{"compound": "alpha-quartz SiO2", "space_group": "P3221", "system": "Sn on Si's site next to interstitial H, charge 0, spin 1/2, about C1 symmetry, nucleus: O with 2 Si at 1.62 Å, 3.4 Å from the atom with the most spin", "method": "DD-PBE0 on HSE06 geometries", "¹⁷O Fermi contact term [MHz]": -7.62, "uniaxial hyperfine constant b of the oxygen-17 nucleus (A∥ = a + 2b) [MHz]": -1.33, "¹⁷O nuclear quadrupole coupling e²Qq/h [MHz]": -5.42, "N↑ − N↓ in the atom's Voronoi cell [electrons]": 0.019}